Computed values

HfTi2Zn in #123; PET-MAD-S 1.6 (machine-learned potential) (remark: doubtful: it relaxed to a cell whose proportions differ from the given one's by over 8%; without LO-TO splitting); highest Γ-point phonon frequency 222 1/cm
Cs2TiF6 in #164; DFT-HSE06; calculated minimum direct band gap 7.302 eV
LaAuIn2Si in #44; DFT-PBEsol; lowest Γ-point phonon frequency excluding acoustic modes (imaginary reported as negative) -57.02 1/cm
K4NaAg3O4 in I-42m; DFT-PBEsol; electron effective mass m* 0.24 mₑ